CdPaPuO<sub>6</sub> (space group P4<sub>2</sub>nm) by r²SCAN -> atomic volume 15 A^3/atom
C12H12Br2MnN4O2 (space group C2/c) by r2SCAN+rVV10 shifted to the HSE06 gap -> n(0) 1.84, electronic dielectric constant 3.38, RI at 589 nm 1.91, long-wavelength birefringence 0.207, Δn at 589 nm 0.254, photon energy hν at the 1 per micron onset of direct absorption 2.75 eV
Ir2HfSn (space group P63/mmc), 193Ir Mössbauer spectrum by r²SCAN -> isomer shift (IS) at the Ir site relative to Ir metal 0.13 mm/s
YNiGaGe<sub>2</sub> (space group Cmmm) by r²SCAN -> average Bader volume of Y 15.5 Å³, average Bader volume of Ni 15.2 Å³, average Bader volume of Ga 17.0 Å³, average Bader volume of Ge 21.1 Å³
SrHgRuO5 (space group P63/m) by r2SCAN shifted to the HSE06 gap -> calculated energy difference ΔE (absorption onset minus band gap) 0.08 eV, photon energy hν at the 10 per micron onset of direct absorption 2.75 eV, direct absorption coefficient at 589 nm 0.00 per μm, photovoltaic efficiency limit of a 0.5 μm film from direct optical transitions 11.8 %
Sr<sub>2</sub>CdZnO<sub>2</sub>Se<sub>2</sub> (space group P3m1) by r²SCAN -> electron occupation of the 4d subshell per cadmium atom 10, band center ε_4d − E<sub>VBM</sub> of occupied Cd states -7.61 eV, electron occupation of the 3d subshell per zinc atom 10, band center ε_3d − E<sub>VBM</sub> of occupied Zn states -5.97 eV, electron occupation of the 2p subshell per oxygen atom 5.4, band center ε_2p − E<sub>VBM</sub> of occupied O states -1.67 eV
LiRh (space group P-6m2) by r²SCAN -> max. atomic-sphere spin moment m<sub>s</sub> 0.36 μB
Tl2ZrI4Cl2 (space group C2/m) by r2SCAN + spin-orbit coupling -> spin splitting ΔE<sub>VB</sub> 0.00 meV, valence-band spin-splitting coefficient α 0.00 eV Å, spin splitting of the conduction band 0.00 meV, linear spin-splitting coefficient of the conduction band 0.00 eV Å